DFT results

[ωB97X-D3(BJ)] the reactant complex of the gas-phase protolysis RhCl(CO)2 + CH3SH → Rh(CH3S)(CO)2 + HCl, singlet: d(H–Cl) for the bond formed by the reaction = 2.74 Å, H-Cl MBO (bond formed on reaction) = 0.00